[PW91] chromium niobium nitride (CrNbN2) (space group #123): density of states within about 0.2 eV of the Fermi level = 0.443 states/eV per atom, mean Fermi velocity = 6.088 10⁵ m/s, spin polarisation near the Fermi level = 4.97 %, largest spin moment on one atom = 2.648 μB
[PBE] InBSeF4 (space group #216) (remark: doubtful): density of states within about 0.2 eV of the Fermi level = 0.107 states/eV per atom